YPaC3 (space group #123)
functional: DFT (r2SCAN)
ε_misfit (best symmetry-preserving match on diamond(001)): 1.1 %
area of the smallest commensurate cell on diamond(001) with at most 2% strain: 13 Å²
ε_misfit for the best simple lattice match to diamond(001) without symmetry breaking: 1.1 %
in-plane strain ε at the optimal simple epitaxial match with diamond(001): 1.1 %

Pa2HfSiN2 (space group I-4m2)
functional: DFT (r2SCAN)
ε_misfit (best symmetry-preserving match on diamond(001)): 0.2 %
area of the smallest commensurate cell on diamond(001) with at most 2% strain: 13 Å²
ε_misfit for the best simple lattice match to diamond(001) without symmetry breaking: 0.2 %
in-plane strain ε at the optimal simple epitaxial match with diamond(001): 0.2 %

Zr3ReOsSi2 (space group #109)
functional: DFT (r2SCAN)
ε_misfit (best symmetry-preserving match on diamond(001)): 0.5 %
area of the smallest commensurate cell on diamond(001) with at most 2% strain: 13 Å²
ε_misfit for the best simple lattice match to diamond(001) without symmetry breaking: 0.5 %
in-plane strain ε at the optimal simple epitaxial match with diamond(001): 0.5 %